Simulation summary

When a nearest-neighbor La_{Hf}–La_{Hf} pair in m-hafnium dioxide (charge -1, spin 1/2, about C1 symmetry, nucleus: Hf with 7 O at 2.06 to 2.20 Å, 2.16 Å from the atom with the most spin) is calculated with r2SCAN on HSE06 geometries (remark: this charge is never the stable one; the isotropic part lacks core polarization), the Hf-177 isotropic HFCC is -19.0 MHz and the ¹⁷⁷Hf dipolar HFC A_dip (A∥ = A_iso + 2A_dip) is -0.70 MHz.